{"formula": "Pd2Si", "sg": "P-62m, hexagonal", "xc": "PBEsol", "density of states within about 0.2 eV of the Fermi level [states/eV per atom]": 0.224}
{"formula": "ScInN2", "sg": "P-4m2, tetragonal", "xc": "revPBE", "bulk modulus [GPa]": 121}
{"formula": "ZnO", "case": "-1% biaxial strain in the (0001) plane", "xc": "PBEsol", "bulk modulus [GPa]": 153, "experiment": "unstrained ZnO (wurtzite, P63mc): bulk modulus = 142.4 GPa"}
{"formula": "rock-salt SrS", "sg": "Fm-3m", "case": "at 6 GPa", "xc": "PBEsol", "lattice constant a [Å]": 5.796, "density [g/cm³]": 4.084, "mean distance to the nearest neighbour [Å]": 2.898, "shortest distance from Sr to its first shell of neighbours [Å]": 2.898, "longest distance from Sr to its first shell of neighbours [Å]": 2.898, "change in volume [%]": -8.811, "experiment": "SrS (Fm-3m) at ambient pressure: density = 3.643 g/cm³; SrS (NaCl type, Fm-3m) at ambient pressure: a = 6.008 Å"}
{"formula": "InBN2", "sg": "P-4m2, tetragonal", "xc": "PBEsol", "volume [Å³ per atom]": 9.9}
{"formula": "cubic perovskite MgKF3", "xc": "PW91", "electron effective mass [electron masses]": 0.52}
{"formula": "zinc-blende InP", "sg": "F-43m", "case": "at 1 GPa", "xc": "GW (G0W0 from PBE)", "calculated smallest direct gap [eV]": 1.290, "experiment": "InP (zinc blende, F-43m) at ambient pressure: band gap = 1.34 eV (300 K)"}
{"formula": "hexagonal diamond Si", "case": "at 2 GPa", "xc": "PBEsol", "shear modulus (Hill average) [GPa]": 61.03, "Young's modulus (Hill average) [GPa]": 152.7, "elastic constant C11 [GPa]": 195.1, "elastic constant C12 [GPa]": 61.80, "elastic constant C13 [GPa]": 46.14, "experiment": "Si (Fd-3m) at ambient pressure: shear modulus = 64.1 GPa, Young's modulus = 165 GPa (single crystal, whisker)"}